First-principles data

H-terminated Ge(001)-(2×1) except at the reaction site, reaction I* + H* → HI(g) (recombinative desorption) at the two atoms of one dimer (Ge-I and Sn-H), 2.56 nm² simulation cell; r2SCAN+rVV10; d(I–H) at the TS (bond formed): 1.64 angstrom; transition-state interatomic distance of the Sn–H bond broken in the reaction: 3.08 angstrom; transition-state interatomic distance of the Ge–I bond broken in the reaction: 2.96 angstrom; lower bound on the imaginary frequency of the transition state: 24 cm^-1